## Ba2PdSi (R3m, #160)
r²SCAN+rVV10 results
ρ_calc: 4.56 g cm⁻³
energy relative to competing phases: 40 meV per atom
crystal binding energy relative to isolated atoms: 4.01 eV per atom
D(EF): 0.42 per eV per atom

## RhAg8 (I4/mmm)
r²SCAN results
ρ_calc: 10.59 g cm⁻³
energy relative to competing phases: 76 meV per atom
crystal binding energy relative to isolated atoms: 3.08 eV per atom
D(EF): 0.35 per eV per atom

## Re7B3 (P63mc)
r²SCAN results
ρ_calc: 18.63 g cm⁻³
energy relative to competing phases: 12 meV per atom
crystal binding energy relative to isolated atoms: 7.38 eV per atom
D(EF): 0.47 per eV per atom
experiment: density = 18.629 g/cm³ (X-ray)

## BiScO4 (Cmmm)
r²SCAN results
ρ_calc: 6.83 g cm⁻³
energy relative to competing phases: 22 meV per atom
crystal binding energy relative to isolated atoms: 5.08 eV per atom

## Ti3TaN2 (Cmcm, #63)
r²SCAN results
ρ_calc: 7.76 g cm⁻³
energy relative to competing phases: 64 meV per atom
crystal binding energy relative to isolated atoms: 6.60 eV per atom
D(EF): 0.40 per eV per atom

## Mg2Nb5O9 (P4/mmm, #123)
r²SCAN results
ρ_calc: 5.45 g cm⁻³
energy relative to competing phases: 396 meV per atom
crystal binding energy relative to isolated atoms: 6.11 eV per atom
D(EF): 0.32 per eV per atom

## Bi3AsS6 (P21/m)
r²SCAN+rVV10 results
ρ_calc: 5.78 g cm⁻³
energy relative to competing phases: 71 meV per atom
crystal binding energy relative to isolated atoms: 3.23 eV per atom

## LiZn2Ga (Fm-3m)
r²SCAN results
ρ_calc: 5.94 g cm⁻³
energy relative to competing phases: 70 meV per atom
crystal binding energy relative to isolated atoms: 1.98 eV per atom
D(EF): 0.19 per eV per atom

## VCu3Si8P12 (P1)
r²SCAN results
ρ_calc: 3.20 g cm⁻³
energy relative to competing phases: 76 meV per atom
crystal binding energy relative to isolated atoms: 4.17 eV per atom

## SrPt2O4 (I41/a)
r²SCAN results
ρ_calc: 9.62 g cm⁻³
energy relative to competing phases: 36 meV per atom
crystal binding energy relative to isolated atoms: 4.91 eV per atom
D(EF): 0.48 per eV per atom

## Ca4PdCu3 (Pmm2, #25)
r²SCAN results
ρ_calc: 4.03 g cm⁻³
energy relative to competing phases: 8 meV per atom
crystal binding energy relative to isolated atoms: 3.28 eV per atom
D(EF): 0.40 per eV per atom

## OsPt3Si4 (Pm)
r²SCAN results
ρ_calc: 12.45 g cm⁻³
energy relative to competing phases: -8 meV per atom
crystal binding energy relative to isolated atoms: 6.11 eV per atom
D(EF): 0.17 per eV per atom

## CdZn2S3 (Cc, #9)
r²SCAN results
ρ_calc: 4.41 g cm⁻³
energy relative to competing phases: 10 meV per atom
crystal binding energy relative to isolated atoms: 3.05 eV per atom

## CdSnSbP (Cc, #9)
r²SCAN+rVV10 results
ρ_calc: 5.41 g cm⁻³
energy relative to competing phases: 20 meV per atom
crystal binding energy relative to isolated atoms: 2.86 eV per atom

## CuI3 (P2/c, #13)
r²SCAN+rVV10 results
ρ_calc: 5.41 g cm⁻³
crystal binding energy relative to isolated atoms: 2.22 eV per atom

## SnSe3 (P21/m, #11)
optB86b-vdW results
ρ_calc: 5.36 g cm⁻³
energy relative to competing phases: 85 meV per atom
D(EF): 0.09 per eV per atom

## Y3AlN (Pm-3m, #221)
r²SCAN+rVV10 results
ρ_calc: 4.75 g cm⁻³
energy relative to competing phases: -73 meV per atom
crystal binding energy relative to isolated atoms: 5.41 eV per atom
D(EF): 0.40 per eV per atom

## Ni32B23P (Pm), no spin
r²SCAN results
ρ_calc: 7.69 g cm⁻³
crystal binding energy relative to isolated atoms: 5.55 eV per atom
D(EF): 0.402 per eV per atom

## TlInSe (P31m, #157)
r²SCAN+rVV10 results
ρ_calc: 7.59 g cm⁻³
energy relative to competing phases: 40 meV per atom
crystal binding energy relative to isolated atoms: 2.97 eV per atom
D(EF): 0.05 per eV per atom

## SiO2 (Cm)
r²SCAN+rVV10 results
ρ_calc: 1.82 g cm⁻³
energy relative to competing phases: 45 meV per atom
crystal binding energy relative to isolated atoms: 6.52 eV per atom
experiment: SiO2 (amorphous, fused quartz): density = 2200 kg/m³ (298 K); SiO2 (phase not stated): cohesive energy = 6.41 eV per atom

## Sr2MgGa3 (Cm, #8)
r²SCAN results
ρ_calc: 4.48 g cm⁻³
energy relative to competing phases: 52 meV per atom
crystal binding energy relative to isolated atoms: 2.74 eV per atom
D(EF): 0.37 per eV per atom

## Ga3AlP4 (I-42m)
r²SCAN+rVV10 results
ρ_calc: 3.70 g cm⁻³
energy relative to competing phases: 3 meV per atom
crystal binding energy relative to isolated atoms: 3.94 eV per atom

## Sr16Y8Ta7VO48 (I4/m, #87)
r²SCAN results
ρ_calc: 6.22 g cm⁻³
energy relative to competing phases: 30 meV per atom
crystal binding energy relative to isolated atoms: 6.63 eV per atom

## Sc3GaO6 (R-3, #148)
r²SCAN+rVV10 results
ρ_calc: 4.42 g cm⁻³
energy relative to competing phases: 11 meV per atom
crystal binding energy relative to isolated atoms: 6.74 eV per atom